TASK predicts that monoclinic ordered In0.25Ga0.5Al0.25As (Cm, #8) (-1.5% uniaxial strain along [001]) has a theoretical smallest valence-to-conduction band gap at the same k-point of 1.829 eV.

rev-vdW-DF2 gives monoclinic ordered W0.25Mo0.75Te2 (Pm, #6) (-1.5% biaxial strain in the (001) plane) a mean density of states in a window of roughly ±0.4 eV centred on E_F of 0.338 states/eV per atom.